First-principles data

InGaAl2N4 (space group R3m) / PBEsol / hole mass (harmonic mean over directions) 0.537 m_e
AgIn2BiI6 (space group No. 146) / r2SCAN / hole mass (harmonic mean over directions) 1.099 m_e
ordered AlAs0.8Sb0.2 (space group No. 44) / r2SCAN+D3(BJ) / hole mass (harmonic mean over directions) 0.341 m_e
Cs3K2AgSb2 (space group No. 166) / r2SCAN+SOC / hole mass (harmonic mean over directions) 1.103 m_e
In2AlGaO6 (space group Cm) / LDA (remark: doubtful) / hole mass (harmonic mean over directions) 1.554 m_e
Al2AsSb (space group I-42d) / TASK / hole mass (harmonic mean over directions) 0.325 m_e
YScIn2N4 (space group No. 166) / r2SCAN / hole mass (harmonic mean over directions) 0.625 m_e
Sr4GeSe5 (space group No. 79) / HSEsol (remark: doubtful) / hole mass (harmonic mean over directions) 1.289 m_e
KGeSb (space group No. 186) / TASK / hole mass (harmonic mean over directions) 0.483 m_e
InB3N4 (space group Cm) / r2SCAN (remark: doubtful: two programs disagree under PBEsol) / hole mass (harmonic mean over directions) 0.698 m_e
Y4S3O4 (space group No. 38) / r2SCAN / hole mass (harmonic mean over directions) 0.896 m_e
ordered ZnS0.25Se0.25Te0.5 (space group No. 156) / PBEsol+D3(BJ) / hole mass (harmonic mean over directions) 0.262 m_e / shear modulus (Hill average) 23.63 GPa / Young's modulus (Hill average) 63.73 GPa / elastic constant C11 100.1 GPa / elastic constant C12 53.66 GPa
SrBa2Br5Cl (space group No. 8) / r2SCAN+rVV10 (remark: doubtful) / hole mass (harmonic mean over directions) 0.946 m_e
BaCa2F6 (space group Immm) / PBEsol (remark: doubtful) / hole mass (harmonic mean over directions) 3.275 m_e
Sr2CaSbBr2Cl (space group No. 123) / r2SCAN / hole mass (harmonic mean over directions) 0.366 m_e / highest zone-centre vibration of the computed cell 193.0 cm⁻¹
Ga5BP6 (space group No. 25) / r2SCAN+D3(BJ)-ATM / hole mass (harmonic mean over directions) 0.240 m_e
In2ZnHfN4 (space group No. 6) / revTPSS / hole mass (harmonic mean over directions) 0.275 m_e
ZnAlInTiO6 (space group No. 146) / LDA+U / hole mass (harmonic mean over directions) 2.181 m_e / shear modulus (Hill average) 72.92 GPa / Young's modulus (Hill average) 195.5 GPa / elastic constant C11 339.0 GPa / elastic constant C12 182.2 GPa / elastic constant C13 125.5 GPa
BaSrCaB2O6 (space group No. 8) / TASK (remark: doubtful) / hole mass (harmonic mean over directions) 1.994 m_e
Ca3Cd2Cu2As4 (space group No. 164) / HLE17 / hole mass (harmonic mean over directions) 0.135 m_e
Bi2InSe4Cl (space group No. 12) / r2SCAN (remark: doubtful: it relaxed to a cell whose proportions differ from the given one's by over 8%) / hole mass (harmonic mean over directions) 0.566 m_e / shear modulus (Hill average) 15.92 GPa / Young's modulus (Hill average) 39.87 GPa / Poisson's ratio (Hill average) 0.252 / longitudinal speed of sound in a polycrystal 2.700 km/s / transverse speed of sound in a polycrystal 1.555 km/s
CoNiVSi3 (space group No. 24) / MVS (remark: doubtful: the gap is so narrow that the bands may be inverted) / hole mass (harmonic mean over directions) 0.399 m_e
Ga4SeSTe4 (space group P1) / r2SCAN / hole mass (harmonic mean over directions) 0.417 m_e / highest zone-centre vibration of the computed cell 370.9 cm⁻¹ / energy of mixing from Ga2SeTe2 and Ga2STe2 in the Cc structure 0.594 meV/atom
TiIrBi (space group No. 216) / PBEsol / hole mass (harmonic mean over directions) 0.378 m_e / shear modulus (Hill average) 49.41 GPa / Young's modulus (Hill average) 133.8 GPa / elastic constant C11 221.2 GPa / elastic constant C12 117.7 GPa